Calculated properties

compound & symmetry & theory & DOS within ~0.4 eV of E$_{F}$ [states/eV per atom] \\
\hline
B20 PtAl & P213 & r2SCAN+SOC & 0.213 \\